First-principles data

Cu2HgSiSe3S (Cm)
functional: r2SCAN
B0: 69 GPa

quadruple perovskite DyCu3Mn4O12
functional: r2SCAN
B0: 232 GPa

AlVO3 (R-3)
functional: r2SCAN+U
B0: 239 GPa

LaHf3N4 (lanthanum hafnium nitride) (R-3m)
functional: r2SCAN
B0: 222 GPa

SrMnSeO6 (P312)
functional: r2SCAN+U
B0: 118 GPa

spinel nickel germanate
functional: r2SCAN+U
B0: 208 GPa
measured: bulk modulus 203 GPa

Ce2FeO5 (cerium iron oxide) (Pnma)
functional: r2SCAN
B0: 144 GPa

PbSi3Te4 (Pm-3m)
functional: r2SCAN+rVV10
B0: 52 GPa

zircon-type scandium arsenate
functional: r2SCAN
B0: 162 GPa

NaGdSe2 (sodium gadolinium selenide) (R-3m)
functional: r2SCAN
B0: 41 GPa

Nb3Pd intermetallic (Pm-3n)
functional: r2SCAN
B0: 195 GPa

La2O2Se (P-3m1)
functional: r2SCAN
B0: 97 GPa

KMg5Ga3 intermetallic (Cmcm)
functional: r2SCAN
B0: 34 GPa

Mg3CdO4 (magnesium cadmium oxide) (Cm)
functional: r2SCAN
B0: 118 GPa

RhV2Se4 (rhodium vanadium selenide) (C2/m)
functional: r2SCAN
B0: 79 GPa

CaAgF4 (calcium silver fluoride) (I4/mcm)
functional: r2SCAN
B0: 81 GPa

Tl2Ag2SnTe4 (thallium silver tin telluride) (P2/c)
functional: r2SCAN
B0: 25 GPa

skutterudite cobalt triarsenide (Im-3)
functional: r2SCAN
B0: 124 GPa
measured: bulk modulus 101 GPa (skutterudite)

dibarium silicide (Pnma)
functional: r2SCAN
B0: 24 GPa

CuCrHfSe4 (copper chromium hafnium selenide) (Imma)
functional: r2SCAN
B0: 77 GPa

YGa3N4 (yttrium gallium nitride) (Cm)
functional: r2SCAN
B0: 158 GPa

GaAlN2 (Pmc21)
functional: r2SCAN
B0: 204 GPa

Ga8SbAs7 (F-43m)
functional: r2SCAN+rVV10
B0: 72 GPa

Fe2O(BO3) warwickite (P21/c)
functional: r2SCAN+U+rVV10
B0: 161 GPa

Cu2Al3 (P-3m1)
functional: r2SCAN
B0: 117 GPa

cubic Laves phase SrPd2 (Fd-3m)
functional: r2SCAN
B0: 91 GPa

MoCoSi (molybdenum cobalt silicide) (Pnma)
functional: r2SCAN
B0: 250 GPa

MnFe5Co6 intermetallic (Immm)
functional: r2SCAN
B0: 200 GPa

ZrGeTe (P4/nmm)
functional: r2SCAN+rVV10
B0: 51 GPa

RuIr4 (I4/m)
functional: r2SCAN
B0: 372 GPa

CuCd2GaTe4 (copper cadmium gallium telluride) (I-4)
functional: r2SCAN+rVV10
B0: 49 GPa

Hf3O3N2 (Cmcm)
functional: r2SCAN
B0: 194 GPa